Cu7In8GeS16 (I-4) by r2SCANh → E$_f$ -0.59 eV/atom
TiV3O9 (C2/m) by r2SCAN+U → E$_f$ -2.53 eV/atom
trigonal LiGdZn$_2$Ge$_2$ (P$\bar{3}$m1, #164) by DFT (r2SCAN) → E$_f$ -0.54 eV/atom
MgRuB (P6222) by r2SCAN+rVV10 → E$_f$ 0.03 eV/atom